Relaxed structures from a DFT study of a free-standing (0001) film of 4 cation layers cut from hexagonal (P-3m1) La2O3; indexed on a 3.9 × 3.9 × 6.1 Å cell, 2×2 cell, with 3 HCl taken up on each face per 53 Å² cell

They can include metastable forms, forms that only their symmetry keeps from distorting, and reference structures, such as a clean host or a free molecule. Many lattices were held, and may come from another functional. Learned potentials proposed many of the starting structures, and made any amorphous part.

A film (6 Cl, 6 H, 16 La and 24 O atoms), relaxed in r2SCAN+rVV10:
52
Lattice="7.8549 0 0 3.9274 6.8025 0 0 0 27.6" pbc="T T F"
Cl 2.352 3.577 7.034
H 5.169 3.835 6.981
Cl 3.994 6.48 7.11
Cl 4.021 0.034 7.198
O 5.586 3.628 7.827
La 7.871 2.373 8.253
La 6.039 5.746 9.125
La 3.915 2.251 9.184
La 9.813 5.674 9.191
O 1.75 1.295 9.394
O 7.921 4.356 9.432
O 6.293 1.343 9.622
H 7.724 0.435 10.29
H 6.178 2.998 10.327
O 2.745 3.849 10.407
O 3.955 0.039 10.736
O 4.046 6.4 10.733
O 5.65 3.66 10.82
La 2.012 1.111 12.079
La 7.85 4.595 12.094
La 5.808 1.097 12.189
La 3.936 4.538 12.349
O 7.87 2.273 12.624
O 3.904 2.246 12.888
O 5.954 5.716 12.854
O 9.794 5.671 12.877
O 1.994 1.121 14.617
O 7.857 4.575 14.613
O 5.817 1.095 14.666
O 3.924 4.537 14.884
La 7.864 2.276 15.143
La 5.967 5.718 15.337
La 3.9 2.221 15.417
La 9.764 5.676 15.416
O 7.784 0.462 16.828
O 6.252 3.116 16.829
O 7.802 6.776 16.781
O 9.219 3.062 16.911
H 5.654 3.785 17.241
H 4.139 6.413 17.242
O 5.432 5.409 17.879
O 3.936 2.46 18.088
O 9.986 5.588 18.088
La 1.996 1.185 18.294
La 7.911 4.547 18.292
La 5.759 1.063 18.396
La 3.766 4.447 19.24
O 9.451 3.195 19.77
Cl 7.772 6.761 20.287
Cl 7.896 0.341 20.384
Cl 6.203 3.274 20.383
H 9.054 2.966 20.619

A film (6 Cl, 6 H, 16 La and 24 O atoms), relaxed in r2SCAN+rVV10:
52
Lattice="7.8549 0 0 3.9274 6.8025 0 0 0 27.6" pbc="T T F"
H 2.779 3.853 6.981
Cl 3.92 6.439 7.021
Cl 5.606 3.533 7.101
Cl 7.886 6.761 7.186
O 2.368 3.602 7.818
La 7.996 2.269 8.239
La 3.916 2.13 9.121
La 5.948 5.67 9.181
La 9.863 5.76 9.168
O 1.799 1.177 9.4
O 6.203 1.347 9.446
O 7.951 4.182 9.565
H 6.149 2.944 10.253
H 9.361 3.429 10.286
O 3.962 5.889 10.382
O 3.974 0.012 10.73
O 5.522 3.528 10.731
O 2.33 3.458 10.822
La 2.017 1.121 12.084
La 7.856 4.588 12.121
La 5.811 1.085 12.15
La 3.93 4.519 12.34
O 7.842 2.238 12.625
O 5.924 5.691 12.831
O 3.923 2.206 12.9
O 9.803 5.673 12.873
O 1.99 1.109 14.608
O 7.854 4.567 14.615
O 5.822 1.079 14.658
O 3.924 4.524 14.877
La 7.857 2.259 15.142
La 5.958 5.707 15.334
La 3.909 2.202 15.407
La 9.769 5.67 15.412
O 7.783 0.442 16.819
O 6.243 3.103 16.82
O 7.801 6.768 16.776
O 9.208 3.044 16.916
H 5.648 3.773 17.235
H 4.142 6.397 17.239
O 5.429 5.397 17.872
O 3.934 2.449 18.09
O 9.984 5.576 18.083
La 1.995 1.177 18.291
La 7.909 4.535 18.287
La 5.756 1.051 18.395
La 3.763 4.436 19.238
O 9.449 3.186 19.77
Cl 7.771 6.748 20.284
Cl 7.894 0.33 20.38
Cl 6.202 3.264 20.379
H 9.053 2.958 20.619

A film (6 Cl, 6 H, 16 La and 24 O atoms), relaxed in r2SCAN+rVV10:
52
Lattice="7.8549 0 0 3.9274 6.8025 0 0 0 27.5" pbc="T T F"
Cl 5.545 3.652 7.028
H 3.905 5.958 6.984
Cl 2.209 3.626 7.109
Cl 3.855 0.067 7.194
O 3.881 6.426 7.828
La 7.755 2.229 8.247
La 9.675 5.764 9.126
La 3.923 2.265 9.189
La 5.915 5.665 9.178
O 6.012 1.288 9.433
O 7.823 4.265 9.395
O 1.583 1.374 9.611
H 8.054 0.453 10.319
H 9.481 3.111 10.285
O 5.1 3.867 10.395
O 3.884 0.003 10.733
O 2.247 3.715 10.738
O 3.818 6.477 10.827
La 5.848 1.107 12.099
La 7.851 4.606 12.097
La 2.026 1.093 12.167
La 3.92 4.55 12.348
O 7.839 2.296 12.628
O 3.939 2.246 12.859
O 5.918 5.672 12.882
O 9.749 5.71 12.876
O 2.02 1.111 14.627
O 5.863 1.14 14.631
O 7.84 4.585 14.648
O 3.933 4.529 14.877
La 7.854 2.284 15.158
La 3.931 2.206 15.379
La 5.925 5.708 15.418
La 9.75 5.71 15.363
O 7.974 0.369 16.686
O 3.938 0.048 16.777
O 9.499 3.161 16.777
O 6.668 3 17.097
H 11.521 6.43 17.207
H 2.453 3.441 17.25
O 10.167 5.578 17.933
O 3.891 2.651 18.05
O 5.76 5.561 18.098
La 5.831 1.224 18.326
La 7.871 4.6 18.319
La 2.068 1.067 18.375
La 3.988 4.667 19.259
O 7.874 0.462 19.679
Cl 3.975 0.019 20.311
Cl 9.555 3.231 20.396
H 7.861 0.943 20.516
Cl 6.197 3.221 20.472

A film (6 Cl, 6 H, 16 La and 24 O atoms), relaxed in r2SCAN+rVV10:
52
Lattice="7.8549 0 0 3.9274 6.8025 0 0 0 27.5" pbc="T T F"
H 9.081 3.811 6.982
Cl 7.902 6.379 7.029
Cl 6.208 3.504 7.108
Cl 3.944 6.703 7.194
O 9.472 3.552 7.827
La 3.846 2.202 8.247
La 7.864 2.097 9.122
La 5.888 5.673 9.187
La 9.827 5.688 9.183
O 2.157 1.165 9.426
O 5.642 1.239 9.395
O 3.948 4.083 9.619
H 2.449 3.338 10.325
H 5.455 3.283 10.283
O 7.859 5.889 10.398
O 6.296 3.493 10.738
O 3.911 6.765 10.733
O 9.472 3.469 10.823
La 1.903 1.107 12.106
La 5.935 1.108 12.084
La 3.926 4.613 12.172
La 7.854 4.518 12.348
O 3.93 2.251 12.628
O 7.839 2.188 12.872
O 5.877 5.683 12.871
O 9.834 5.698 12.874
O 1.911 1.102 14.61
O 5.909 1.125 14.637
O 3.933 4.581 14.657
O 7.84 4.511 14.877
La 3.919 2.263 15.16
La 7.853 2.18 15.369
La 5.86 5.711 15.412
La 9.865 5.701 15.374
O 3.798 0.347 16.678
O 7.845 0.042 16.776
O 2.271 3.145 16.776
O 5.095 2.978 17.112
H 8.109 6.419 17.213
H 9.313 3.415 17.251
O 9.465 5.572 17.933
O 7.887 2.641 18.059
O 6.019 5.548 18.099
La 5.95 1.216 18.333
La 3.907 4.587 18.318
La 1.854 1.055 18.381
La 7.79 4.657 19.264
O 3.904 0.451 19.681
Cl 7.806 0.004 20.315
Cl 2.225 3.221 20.399
H 3.916 0.934 20.518
Cl 5.583 3.212 20.479
